SeO₃(OH)⁻ (aq), singlet, tetrahedral structure by ωB97M-V/SMD//B3LYP-D4 with no outer waters → WBI(Se–O_oxo) 1.06, Se–hydroxido Wiberg BO 0.65